Calculated properties

| crystal | case | method | remark | result |
|---|---|---|---|---|
| aqueous HF plus HCl cleavage of the Si-O bond at Si(OH)2-O in the strained SiO2 ring model Si(OH)2O(SiH2O)2 | 3 further explicit waters, etchant at 1 mol/L, its parts already together, associative path | ωB97M-V/SMD//B3LYP-D4 | this method missed its lab check; the change with temperature is unreliable | Gibbs energy barrier at 80 °C (largest rise from the reactants or any minimum reached first) 69.2 kJ/mol; log10 of the Eyring rate per bond in s⁻¹ (80 °C, 1 mol/L of preassociated etchant) 2.6 |
| HF2⁻-mediated W–O bond breaking with NH4⁺ participation in the WO3 model compound WO2(OH)-OWO2OH in water | 3 further explicit waters, etchant at 1 mol/L, its parts already together, a path on which the metal first binds the new group | ωB97M-V/SMD//B3LYP-D4 | this method missed its lab check; the change with temperature is unreliable; the vibrations don't confirm a saddle; the metal has fewer neighbors than in many solids, so may react far more easily than its film; the metal may hold too few waters; ωB97M-V's barriers on metals are below measured ones; forms with a further bridge, which can be much lower, were left out | Gibbs energy barrier at 80 °C (largest rise from the reactants or any minimum reached first) 55.0 kJ/mol; log10 of the Eyring rate per bond in s⁻¹ (80 °C, 1 mol/L of preassociated etchant) 4.7 |
| aqueous oxidation of the Si-As bond of SiH2(OH)-AsH2 (a cluster model of arsenic-doped silicon) by peracetic acid with HF | 3 further explicit waters, etchant at 1 mol/L, its parts already together, multistep oxidation | ωB97M-V/SMD//B3LYP-D4 | this method missed its lab check; the change with temperature is unreliable | Gibbs energy barrier at 80 °C (largest rise from the reactants or any minimum reached first) 98.8 kJ/mol; log10 of the Eyring rate per bond in s⁻¹ (80 °C, 1 mol/L of preassociated etchant) -1.7 |
| cleavage of the Hf–O bond by HF in water for the Hf(OH)3-OHf(OH)3 cluster model of HfO2 | no further explicit waters, etchant at 1 mol/L, a path on which the metal first binds the new group | ωB97M-V/SMD//B3LYP-D4 | this method missed its lab check; the change with temperature is unreliable; the metal has fewer neighbors than in many solids, so may react far more easily than its film; the metal may hold too few waters; ωB97M-V's barriers on metals are below measured ones; forms with a further bridge, which can be much lower, were left out | Gibbs energy barrier at 80 °C (largest rise from the reactants or any minimum reached first) 69.6 kJ/mol; log10 of the Eyring rate per bond in s⁻¹ (80 °C, 1 mol/L of etchant) 2.6 |
| cleavage of the Al–P bond by HBr in water for the AlCl2(H2O)-PH2 cluster model of AlP | 3 further explicit waters, etchant at 1 mol/L, its parts already together, a path on which the metal first binds the new group | ωB97M-V/SMD//B3LYP-D4 | this method missed its lab check; the change with temperature is unreliable; the metal has fewer neighbors than in many solids, so may react far more easily than its film; the metal may hold too few waters; ωB97M-V's barriers on metals are below measured ones | Gibbs energy barrier at 80 °C (largest rise from the reactants or any minimum reached first) 45.9 kJ/mol; log10 of the Eyring rate per bond in s⁻¹ (80 °C, 1 mol/L of preassociated etchant) 6.1 |
| cleavage of the Ti–O bond by HF in water for the Ti(OH)3-OTi(OH)3 cluster model of TiO2 | 1 further explicit water, etchant at 1 mol/L, a path on which the metal first binds the new group | ωB97M-V/SMD//B3LYP-D4 | this method missed its lab check; the change with temperature is unreliable; the metal has fewer neighbors than in many solids, so may react far more easily than its film; the metal may hold too few waters; ωB97M-V's barriers on metals are below measured ones; forms with a further bridge, which can be much lower, were left out | Gibbs energy barrier at 80 °C (largest rise from the reactants or any minimum reached first) 62.2 kJ/mol; log10 of the Eyring rate per bond in s⁻¹ (80 °C, 1 mol/L of etchant) 3.7 |
| aqueous HO2⁻ etch step that breaks the Si-N bond of the SiCN model cluster Si(CH3)3-NHSiH3 but not the etchant's O-O bond | 3 further explicit waters, etchant at 1 mol/L, direct path with no adduct | ωB97M-V/SMD//B3LYP-D4 | this method missed its lab check; the change with temperature is unreliable; ωB97M-V's Si-N barriers are far below those from measured etch rates | Gibbs energy barrier at 80 °C (largest rise from the reactants or any minimum reached first) 92.3 kJ/mol; log10 of the Eyring rate per bond in s⁻¹ (80 °C, 1 mol/L of etchant) -0.8 |
| reaction of the OH⁻ anion with WO2(OH)–OWO2OH (model compound for WO3) that cleaves the W–O linkage in water | 3 further explicit waters, etchant at 1 mol/L, hydrolysis | ωB97M-V/SMD//B3LYP-D4 | this method missed its lab check; the change with temperature is unreliable; the vibrations don't confirm a saddle; the metal has fewer neighbors than in many solids, so may react far more easily than its film; the metal may hold too few waters; ωB97M-V's barriers on metals are below measured ones; forms with a further bridge, which can be much lower, were left out | Gibbs energy barrier at 80 °C (largest rise from the reactants or any minimum reached first) 35.6 kJ/mol; log10 of the Eyring rate per bond in s⁻¹ (80 °C, 1 mol/L of etchant) 7.6 |
| HF2⁻-mediated Si–N bond breaking with NH4⁺ participation in the SiCN model compound Si(CH3)3-NHSiH3 in water | 3 further explicit waters, etchant at 1 mol/L, its parts already together, direct path with no adduct | ωB97M-V/SMD//B3LYP-D4 | this method missed its lab check; the change with temperature is unreliable; ωB97M-V's Si-N barriers are far below those from measured etch rates | Gibbs energy barrier at 80 °C (largest rise from the reactants or any minimum reached first) 72.0 kJ/mol; log10 of the Eyring rate per bond in s⁻¹ (80 °C, 1 mol/L of preassociated etchant) 2.2 |
| Zr-N bond-breaking reaction in wet etching of an oxidized zirconium nitride surface (modeled as the cluster Zr(OH)3-NHZr(OH)3) by aqueous HF2⁻ | 3 further explicit waters, etchant at 1 mol/L, a path on which the metal first binds the new group | ωB97M-V/SMD//B3LYP-D4 | this method missed its lab check; the change with temperature is unreliable; the metal has fewer neighbors than in many solids, so may react far more easily than its film; the metal may hold too few waters; ωB97M-V's barriers on metals are below measured ones; forms with a further bridge, which can be much lower, were left out | Gibbs energy barrier at 80 °C (largest rise from the reactants or any minimum reached first) 65.0 kJ/mol; log10 of the Eyring rate per bond in s⁻¹ (80 °C, 1 mol/L of etchant) 3.2 |
| F⁻ attack on a Hf(OH)F2-OHf(OH)3 cluster representing HfO2 with Hf–O bond rupture in aqueous medium | 3 further explicit waters, etchant at 1 mol/L, a path on which the metal first binds the new group | ωB97M-V/SMD//B3LYP-D4 | this method missed its lab check; the change with temperature is unreliable; the metal has fewer neighbors than in many solids, so may react far more easily than its film; the metal may hold too few waters; ωB97M-V's barriers on metals are below measured ones; forms with a further bridge, which can be much lower, were left out | Gibbs energy barrier at 80 °C (largest rise from the reactants or any minimum reached first) 72.4 kJ/mol; log10 of the Eyring rate per bond in s⁻¹ (80 °C, 1 mol/L of etchant) 2.2 |
| the aqueous cleavage of the Si-N bond of Si(NH2)3-NH2 (a cluster model of silicon nitride) by HF | 6 further explicit waters, etchant at 1 mol/L, associative path | ωB97M-V/SMD//B3LYP-D4 | this method missed its lab check; the change with temperature is unreliable; ωB97M-V's Si-N barriers are far below those from measured etch rates | Gibbs energy barrier at 80 °C (largest rise from the reactants or any minimum reached first) 26.1 kJ/mol; log10 of the Eyring rate per bond in s⁻¹ (80 °C, 1 mol/L of etchant) 9.0 |
| breaking of the silicon-oxygen (Si-O) bond of Si(C6H5)(OH)2-OSiH3, a cluster model of a low-k film or a silane monolayer, by HF plus H3O⁺ in water | 3 further explicit waters, etchant at 1 mol/L, its parts already together, associative path | ωB97M-V/SMD//B3LYP-D4 | this method missed its lab check; the change with temperature is unreliable | Gibbs energy barrier at 80 °C (largest rise from the reactants or any minimum reached first) 64.1 kJ/mol; log10 of the Eyring rate per bond in s⁻¹ (80 °C, 1 mol/L of preassociated etchant) 3.4 |
| Si-O bond rupture in the Si(CF3)(OH)2-OSiH3 model cluster by acid hydrolysis with H3O⁺(aq), representing a low-k film or a silane monolayer | 3 further explicit waters, etchant at 1 mol/L, associative path | ωB97M-V/SMD//B3LYP-D4 | this method missed its lab check; the change with temperature is unreliable; probably too high, as the hydronium must stay beside the bond | Gibbs energy barrier at 80 °C (largest rise from the reactants or any minimum reached first) 94.0 kJ/mol; log10 of the Eyring rate per bond in s⁻¹ (80 °C, 1 mol/L of etchant) -1.0; Gibbs energy barrier at 160 °C (largest rise from the reactants or any minimum reached first) 110.5 kJ/mol; log10 of the Eyring rate per bond in s⁻¹ (160 °C, 1 mol/L of etchant) -0.4 |
| wet chemical oxidation of the Si-Ge bond in SiGe (cluster model SiH2(GeH3)-GeH3) by aqueous Cl2 | 3 further explicit waters, etchant at 1 mol/L, one-step oxidation | ωB97M-V/SMD//B3LYP-D4 | this method missed its lab check; the change with temperature is unreliable; ωB97M-V's barriers for Ge and SiGe are far above those from measured etch rates | Gibbs energy barrier at 80 °C (largest rise from the reactants or any minimum reached first) 116.5 kJ/mol; log10 of the Eyring rate per bond in s⁻¹ (80 °C, 1 mol/L of etchant) -4.4 |
| reaction Si(OH)3-OGa(OH)2(H2O) + H3PO4 (aqueous Si–O cleavage, Ga silicate cluster model) | 3 further explicit waters, etchant at 1 mol/L, associative path | ωB97M-V/SMD//B3LYP-D4 | this method missed its lab check; the change with temperature is unreliable; the metal has fewer neighbors than in many solids, so may react far more easily than its film; the metal may hold too few waters; forms with a further bridge, which can be much lower, were left out | Gibbs energy barrier at 80 °C (largest rise from the reactants or any minimum reached first) 59.3 kJ/mol; log10 of the Eyring rate per bond in s⁻¹ (80 °C, 1 mol/L of etchant) 4.1; Gibbs energy barrier at 160 °C (largest rise from the reactants or any minimum reached first) 71.5 kJ/mol; log10 of the Eyring rate per bond in s⁻¹ (160 °C, 1 mol/L of etchant) 4.3 |